Computed values

pair of neutral Si and Cu atoms in vacuum, Si → Cu (at rest), vs. E_lab, classical scattering on the repulsive part of V(r), lowest state found
functional: scalar-relativistic r²SCAN
remark: not checked against measurements
nuclear stopping cross section (at 144 eV): 174 eV Å²
nuclear stopping cross section (at 433 eV): 321 eV Å²
nuclear stopping cross section (at 1442 eV): 538 eV Å²
nuclear stopping cross section (at 4326 eV): 751 eV Å²

pair of neutral Br and Rh atoms in vacuum, Rh → Br (at rest), vs. E_lab, classical scattering on the repulsive part of V(r), lowest state found
functional: scalar-relativistic r²SCAN
remark: not checked against measurements
nuclear stopping cross section (at 229 eV): 506 eV Å²
nuclear stopping cross section (at 686 eV): 995 eV Å²
nuclear stopping cross section (at 2288 eV): 1830 eV Å²
nuclear stopping cross section (at 6864 eV): 2880 eV Å²

an isolated pair of neutral H and Rb atoms, lowest electronic state found, classical scattering by the repulsive part of the potential, Rb striking H at rest, by laboratory energy
functional: scalar-relativistic r²SCAN
remark: not checked against measurements
nuclear stopping cross section (at 8579 eV): 214 eV Å²
nuclear stopping cross section (at 25737 eV): 272 eV Å²
nuclear stopping cross section (at 85789 eV): 299 eV Å²
nuclear stopping cross section (at 257368 eV): 284 eV Å²

pair of neutral Br and Mo atoms in vacuum, Mo → Br (at rest), vs. E_lab, classical scattering on the repulsive part of V(r), lowest state found
functional: scalar-relativistic r²SCAN
remark: not checked against measurements
nuclear stopping cross section (at 220 eV): 517 eV Å²
nuclear stopping cross section (at 660 eV): 970 eV Å²
nuclear stopping cross section (at 2201 eV): 1710 eV Å²
nuclear stopping cross section (at 6602 eV): 2710 eV Å²

pair of neutral V and Hf atoms in vacuum, V → Hf (at rest), vs. E_lab, classical scattering on the repulsive part of V(r), lowest state found
functional: scalar-relativistic r²SCAN
remark: not checked against measurements
nuclear stopping cross section (at 129 eV): 173 eV Å²
nuclear stopping cross section (at 386 eV): 339 eV Å²
nuclear stopping cross section (at 1285 eV): 651 eV Å²
nuclear stopping cross section (at 3856 eV): 1060 eV Å²

pair of neutral Zr and Rh atoms in vacuum, Zr → Rh (at rest), vs. E_lab, classical scattering on the repulsive part of V(r), lowest state found
functional: scalar-relativistic r²SCAN
remark: not checked against measurements
nuclear stopping cross section (at 189 eV): 415 eV Å²
nuclear stopping cross section (at 566 eV): 841 eV Å²
nuclear stopping cross section (at 1886 eV): 1650 eV Å²
nuclear stopping cross section (at 5659 eV): 2620 eV Å²

pair of neutral He and Nb atoms in vacuum, Nb → He (at rest), vs. E_lab, classical scattering on the repulsive part of V(r), lowest state found
functional: scalar-relativistic r²SCAN
remark: not checked against measurements
nuclear stopping cross section (at 2421 eV): 314 eV Å²
nuclear stopping cross section (at 7263 eV): 469 eV Å²
nuclear stopping cross section (at 24211 eV): 613 eV Å²
nuclear stopping cross section (at 72634 eV): 633 eV Å²

pair of neutral Xe and Ba atoms in vacuum, Xe → Ba (at rest), vs. E_lab, classical scattering on the repulsive part of V(r), lowest state found
functional: scalar-relativistic r²SCAN
remark: not checked against measurements
nuclear stopping cross section (at 196 eV): 691 eV Å²
nuclear stopping cross section (at 587 eV): 1230 eV Å²
nuclear stopping cross section (at 1956 eV): 2160 eV Å²
nuclear stopping cross section (at 5868 eV): 3390 eV Å²

pair of neutral Ne and Mg atoms in vacuum, Mg → Ne (at rest), vs. E_lab, classical scattering on the repulsive part of V(r), lowest state found
functional: scalar-relativistic r²SCAN
remark: not checked against measurements
nuclear stopping cross section (at 220 eV): 248 eV Å²
nuclear stopping cross section (at 661 eV): 379 eV Å²
nuclear stopping cross section (at 2204 eV): 508 eV Å²
nuclear stopping cross section (at 6613 eV): 606 eV Å²

an isolated pair of neutral Zn and Ga atoms, lowest electronic state found, classical scattering by the repulsive part of the potential, Ga striking Zn at rest, by laboratory energy
functional: scalar-relativistic r²SCAN
remark: not checked against measurements
nuclear stopping cross section (at 207 eV): 373 eV Å²
nuclear stopping cross section (at 620 eV): 715 eV Å²
nuclear stopping cross section (at 2066 eV): 1290 eV Å²
nuclear stopping cross section (at 6199 eV): 1950 eV Å²

an isolated pair of neutral F and Y atoms, lowest electronic state found, classical scattering by the repulsive part of the potential, F striking Y at rest, by laboratory energy
functional: scalar-relativistic r²SCAN
remark: not checked against measurements
nuclear stopping cross section (at 121 eV): 96.3 eV Å²
nuclear stopping cross section (at 364 eV): 176 eV Å²
nuclear stopping cross section (at 1214 eV): 294 eV Å²
nuclear stopping cross section (at 3641 eV): 396 eV Å²

an isolated pair of neutral Zr and Lu atoms, lowest electronic state found, classical scattering by the repulsive part of the potential, Lu striking Zr at rest, by laboratory energy
functional: scalar-relativistic r²SCAN
remark: not checked against measurements
nuclear stopping cross section (at 292 eV): 637 eV Å²
nuclear stopping cross section (at 875 eV): 1250 eV Å²
nuclear stopping cross section (at 2918 eV): 2400 eV Å²
nuclear stopping cross section (at 8754 eV): 4030 eV Å²

pair of neutral Os and Au atoms in vacuum, Os → Au (at rest), vs. E_lab, classical scattering on the repulsive part of V(r), lowest state found
functional: scalar-relativistic r²SCAN
remark: not checked against measurements
nuclear stopping cross section (at 197 eV): 545 eV Å²
nuclear stopping cross section (at 590 eV): 1100 eV Å²
nuclear stopping cross section (at 1966 eV): 2220 eV Å²
nuclear stopping cross section (at 5897 eV): 3910 eV Å²

pair of neutral Ne and Ba atoms in vacuum, Ba → Ne (at rest), vs. E_lab, classical scattering on the repulsive part of V(r), lowest state found
functional: scalar-relativistic r²SCAN
remark: not checked against measurements; the basis may hold a barely bound electron too tightly
nuclear stopping cross section (at 23416 eV): 2610 eV Å²

pair of neutral Sc and Ni atoms in vacuum, Ni → Sc (at rest), vs. E_lab, classical scattering on the repulsive part of V(r), lowest state found
functional: scalar-relativistic r²SCAN
remark: not checked against measurements
nuclear stopping cross section (at 231 eV): 336 eV Å²
nuclear stopping cross section (at 692 eV): 622 eV Å²
nuclear stopping cross section (at 2306 eV): 1130 eV Å²
nuclear stopping cross section (at 6917 eV): 1720 eV Å²

pair of neutral H and C atoms in vacuum, H → C (at rest), vs. E_lab, classical scattering on the repulsive part of V(r), lowest state found
functional: scalar-relativistic r²SCAN
remark: not checked against measurements
nuclear stopping cross section (at 108 eV): 5.78 eV Å²
nuclear stopping cross section (at 325 eV): 5.94 eV Å²
nuclear stopping cross section (at 1084 eV): 4.32 eV Å²

pair of neutral F and Fe atoms in vacuum, Fe → F (at rest), vs. E_lab, classical scattering on the repulsive part of V(r), lowest state found
functional: scalar-relativistic r²SCAN
remark: not checked against measurements
nuclear stopping cross section (at 394 eV): 326 eV Å²
nuclear stopping cross section (at 1182 eV): 554 eV Å²
nuclear stopping cross section (at 3939 eV): 925 eV Å²
nuclear stopping cross section (at 11818 eV): 1240 eV Å²

pair of neutral Fe and Pt atoms in vacuum, Fe → Pt (at rest), vs. E_lab, classical scattering on the repulsive part of V(r), lowest state found
functional: scalar-relativistic r²SCAN
remark: not checked against measurements
nuclear stopping cross section (at 129 eV): 184 eV Å²
nuclear stopping cross section (at 386 eV): 362 eV Å²
nuclear stopping cross section (at 1286 eV): 703 eV Å²
nuclear stopping cross section (at 3859 eV): 1180 eV Å²

pair of neutral O and Mg atoms in vacuum, O → Mg (at rest), vs. E_lab, classical scattering on the repulsive part of V(r), lowest state found
functional: scalar-relativistic r²SCAN
remark: not checked against measurements
nuclear stopping cross section (at 166 eV): 147 eV Å²
nuclear stopping cross section (at 497 eV): 221 eV Å²
nuclear stopping cross section (at 1658 eV): 319 eV Å²
nuclear stopping cross section (at 4975 eV): 363 eV Å²

pair of neutral Tc and Sb atoms in vacuum, Sb → Tc (at rest), vs. E_lab, classical scattering on the repulsive part of V(r), lowest state found
functional: scalar-relativistic r²SCAN
remark: not checked against measurements
nuclear stopping cross section (at 224 eV): 599 eV Å²
nuclear stopping cross section (at 673 eV): 1140 eV Å²
nuclear stopping cross section (at 2244 eV): 2110 eV Å²
nuclear stopping cross section (at 6731 eV): 3450 eV Å²

pair of neutral Mg and Mn atoms in vacuum, Mn → Mg (at rest), vs. E_lab, classical scattering on the repulsive part of V(r), lowest state found
functional: scalar-relativistic r²SCAN
remark: not checked against measurements
nuclear stopping cross section (at 326 eV): 409 eV Å²
nuclear stopping cross section (at 978 eV): 683 eV Å²
nuclear stopping cross section (at 3260 eV): 1030 eV Å²
nuclear stopping cross section (at 9781 eV): 1410 eV Å²

pair of neutral Ca and V atoms in vacuum, Ca → V (at rest), vs. E_lab, classical scattering on the repulsive part of V(r), lowest state found
functional: scalar-relativistic r²SCAN
remark: not checked against measurements
nuclear stopping cross section (at 179 eV): 285 eV Å²
nuclear stopping cross section (at 536 eV): 497 eV Å²
nuclear stopping cross section (at 1787 eV): 850 eV Å²
nuclear stopping cross section (at 5360 eV): 1190 eV Å²

pair of neutral S and Sc atoms in vacuum, Sc → S (at rest), vs. E_lab, classical scattering on the repulsive part of V(r), lowest state found
functional: scalar-relativistic r²SCAN
remark: not checked against measurements
nuclear stopping cross section (at 240 eV): 382 eV Å²
nuclear stopping cross section (at 721 eV): 678 eV Å²
nuclear stopping cross section (at 2402 eV): 1020 eV Å²
nuclear stopping cross section (at 7207 eV): 1340 eV Å²

pair of neutral Ga and Hf atoms in vacuum, Ga → Hf (at rest), vs. E_lab, classical scattering on the repulsive part of V(r), lowest state found
functional: scalar-relativistic r²SCAN
remark: not checked against measurements
nuclear stopping cross section (at 139 eV): 251 eV Å²
nuclear stopping cross section (at 417 eV): 479 eV Å²
nuclear stopping cross section (at 1391 eV): 910 eV Å²
nuclear stopping cross section (at 4172 eV): 1540 eV Å²